First-principles data

Q: What does HSE06 with spin–orbit coupling give for n-type carriers in BiBaSe2F (space group P4/nmm, #129)?
A: The Seebeck coefficient at 300 K and a carrier concentration of 1e+18 cm⁻³ is -460 μV K⁻¹, the Seebeck coefficient at 300 K and a carrier concentration of 1e+19 cm⁻³ is -262 μV K⁻¹ and the Seebeck coefficient at 300 K and a carrier concentration of 1e+20 cm⁻³ is -83 μV K⁻¹.

Q: What does r2SCAN with spin–orbit coupling give for hole transport in PtCs2H6 (space group Fm-3m, #225)?
A: The Seebeck coefficient at 300 K and a carrier concentration of 1e+18 cm⁻³ is 719 μV K⁻¹, the Seebeck coefficient at 300 K and a carrier concentration of 1e+19 cm⁻³ is 521 μV K⁻¹, the Seebeck coefficient at 300 K and a carrier concentration of 1e+20 cm⁻³ is 324 μV K⁻¹ and the Seebeck coefficient at 300 K and a carrier concentration of 1e+21 cm⁻³ is 140 μV K⁻¹.

Q: What does HSE06 with spin–orbit coupling give for n-type carriers in In2CaO4 (space group Cmcm, #63)?
A: The Seebeck coefficient at 300 K and a carrier concentration of 1e+18 cm⁻³ is -325 μV K⁻¹, the Seebeck coefficient at 300 K and a carrier concentration of 1e+19 cm⁻³ is -145 μV K⁻¹ and the Seebeck coefficient at 300 K and a carrier concentration of 1e+20 cm⁻³ is -38 μV K⁻¹.

Q: What does HSE06 with spin–orbit coupling give for n-type carriers in CuAgBa2S2F2 (space group P-4m2, #115)?
A: The Seebeck coefficient at 300 K and a carrier concentration of 1e+18 cm⁻³ is -371 μV K⁻¹, the Seebeck coefficient at 300 K and a carrier concentration of 1e+19 cm⁻³ is -184 μV K⁻¹ and the Seebeck coefficient at 300 K and a carrier concentration of 1e+20 cm⁻³ is -55 μV K⁻¹.